Simulation summary

According to r2SCAN+rVV10//rev-vdW-DF2, the reaction SiH(CH3)3* → Si(CH3)3* + H* on Ru(0001) precovered with 1.3 hfac per nm² (1.59 nm² cell, hfac: hexafluoroacetylacetonate) (remark: the same calculation in rev-vdW-DF2 missed its lab check on clean surfaces' barriers; no saddle was found on the path; the clean surface's value is doubtful; the clean surface's cell may differ in width) has an energy of the proposed path's top less that on the clean surface, both relative to the gas of -1.01 eV. According to DD-r2SCAN, $\mathrm{Sr_{La}}$–$\mathrm{F_{O}}$ in A-type lanthana (ground-state structure at each charge state q) (remark: the pair may not be bound; not checked against measurements) has a lowest principal value of the elastic dipole (positive if it expands the crystal) (charge -2, Fermi level at the valence band top) of 2.2 eV, a middle principal value of the elastic dipole (positive if it expands the crystal) (charge -2, Fermi level at the valence band top) of 8.5 eV and a highest principal value of the elastic dipole (positive if it expands the crystal) (charge -2, Fermi level at the valence band top) of 9.3 eV. At the DLPNO-CCSD(T)/CBS//B3LYP-D4 plus ωB97M-V/SMD solvation level, the aqueous reaction H3PO4 + In(OH)2(OInCl2(H2O))(H2O) → P(O)(OH)2(OInCl2(H2O)) + In(OH)3(H2O) (undissociated molecules at 1 mol/L in pure water, no explicit solvent) (remark: checked against only a few measurements) shows a Gibbs energy of reaction at 25 °C of 0.6 kJ/mol. According to transition-state theory with Eckart tunneling on PW6B95-D3(BJ)//ωB97X-D3(BJ), the gas-phase protolysis Nb((CH3)3CN)(N(CH3)2)3 + (CH3)3CNH2 → Nb((CH3)3CNH)((CH3)3CN)(N(CH3)2)2 + HN(CH3)2 (remark: the same calculation in ωB97M-V missed its lab check on rates) has a log10 of the rate constant in cm³ molecule⁻¹ s⁻¹ (100 °C, high-pressure limit) of -18.9, a log10 of the rate constant in cm³ molecule⁻¹ s⁻¹ (200 °C, high-pressure limit) of -18.4, a log10 of the rate constant in cm³ molecule⁻¹ s⁻¹ (300 °C, high-pressure limit) of -18.1 and a log10 of the rate constant in cm³ molecule⁻¹ s⁻¹ (400 °C, high-pressure limit) of -17.8. At the HSE06 level, F on N's site with added H near the interface of Si3N4 on the polar faces of GaN (d = 6.1 Å into GaN, interface 1: Ga-polar GaN(0001)/Si$_{3}$N$_{4}$) (remark: one site in one model) shows a net spin moment (charge state +2) of 1 μB and a largest Hirshfeld spin of one atom, on Ga (charge state +2) of 0.35 μB. At the HSE06 on r2SCAN geometries level, a Zn atom (bonded to 5 O; 3.98 Å from the defect) at an O vacancy (charge +2; the missing O was bonded to 4 In; nearest metals In at 2.3 Å, In at 2.4 Å, In at 2.5 Å, In at 2.8 Å and Zn at 3.4 Å) in a-In-Zn-O (cation ratio In:Zn = 2:1) (remark: such values missed their lab check; a learned potential made the glass) shows a quadrupole coupling C_Q of ⁶⁷Zn of 18.6 MHz. According to HSE06, $\mathrm{O_{i}}$–$\mathrm{Zr_{Si}}$ in quartz (silica) in No. 154 (charge +1, spin 1/2, about C1 symmetry, nucleus: Si with 4 O at 1.60 to 1.62 Å, 3.61 Å from the atom with the most spin) has a net spin on the atom (in its Voronoi cell) of 0.000 electrons. According to PBEsol on rescaled r2SCAN geometries, a freestanding 0.64 nm thick membrane with (111) surface orientation, made of tantalum carbide in No. 225 (5-layer slab, Ta-terminated on both sides) has a density of states at the Fermi level of 0.706 states/(eV atom). According to harmonic transition-state theory on r2SCAN+rVV10//rev-vdW-DF2, the reaction Ni(iPr-dad)2* → Ni(CH3CH(CH3)NCHCHNC(CH3)CH3)(iPr-dad)* + H* on Ni/Si-terminated NiSi(111) precovered with 2.6 Si per nm² (1.54 nm² cell, iPr-dad: 1,4-diisopropyl-1,4-diazabutadiene) (remark: the same calculation in rev-vdW-DF2 missed its lab check on clean surfaces' barriers; DFT didn't follow the whole path; may be too fast, as any rise to the separated fragments isn't counted) has a log10 of the forward rate constant in s⁻¹ (200 °C) of 8.6, a log10 of the forward rate constant in s⁻¹ (300 °C) of 9.4, a log10 of the forward rate constant in s⁻¹ (400 °C) of 9.9 and a log10 of the reaction probability per collision from the gas (300 °C) of 0.0. At the r2SCAN+rVV10 level, substitutional defect Sb_S in an unsupported GaS sheet one monolayer thick shows a most stable charge with Fermi level in mid gap of -1 e. At the HSE06 level, the $\mathrm{Ti_{Mo}}$ defect in 2H-molybdenum disulphide in No. 194 (overall spin moment 0 μB when the defect charge is 0, 1 μB when it is -1) (remark: such values missed their lab check) shows an emission width at 0 K (electron capture at charge 0) of 0.04 eV and an emission width at 0 K (hole capture at charge -1) of 0.04 eV. According to r2SCAN+rVV10 on rescaled r2SCAN geometries, P at a vacancy trap on the Ir sublattice of iridium oxide in No. 136 (remark: not checked against measurements) has a log10 of the vacancies per host atom needed to trap half of the P (100 °C) of -106.3, a log10 of the vacancies per host atom needed to trap half of the P (400 °C) of -59.1 and a log10 of the vacancies per host atom needed to trap half of the P (800 °C) of -37.2.